{"compound": "V6AlGe(2 1 0) slab", "space_group": "P4/mmm", "method": "r²SCAN", "surface energy σ [J m⁻²]": 2.42}
{"compound": "ThHf2Co9(0001) slab", "space_group": "R-3m", "method": "r²SCAN", "surface energy σ [J m⁻²]": 2.09}
{"compound": "C36 MgNi2", "space_group": "P63/mmc", "system": "(10-13) surface", "method": "r2SCAN+rVV10", "surface energy σ [J m⁻²]": 2.07}
{"compound": "Cu6AgGa6(0 0 1) slab", "space_group": "Immm", "method": "r²SCAN", "surface energy σ [J m⁻²]": 0.90}
{"compound": "Sc4Sb3S", "space_group": "Cmmm", "system": "(201) surface", "method": "r²SCAN", "surface energy σ [J m⁻²]": 0.49}
{"compound": "6H-SiC", "space_group": "P63mc", "system": "(10-10) surface", "method": "r²SCAN", "surface energy σ [J m⁻²]": 3.59, "measured": "SiC (hexagonal, P63mc): mean surface energy = 3 J/m²"}
{"compound": "NiAs-type PdSb(20-21) slab", "method": "GGA-PBEsol", "surface energy σ [J m⁻²]": 0.87}
{"compound": "chalcopyrite ZnSiAs2", "space_group": "I-42d", "system": "(101) surface", "method": "r2SCAN+rVV10", "surface energy σ [J m⁻²]": 0.99}